Be$_{2}$ZnSe$_{3}$ in Cc was studied in DFT-HSE06, where its theoretical E$_{gap}$ equals 3.56 eV.

Pb$_{2}$ZnSe$_{3}$ in Cc was studied in DFT-PBEsol, where its theoretical E$_{g}$ (direct) equals 1.005 eV.